Computed values

silver-containing Σ = 3 (111)[1-10] symmetrical tilt (coherent twin) boundary in face-centred cubic Cu, 1.51 solute atoms/nm² / RPBE (remark: the same calculation in r2SCAN missed its lab check; the solute's site lies off the boundary plane) / segregation energy at the most stable site, relative to the most stable site in bulk Cu (negative = bound) 0.00 eV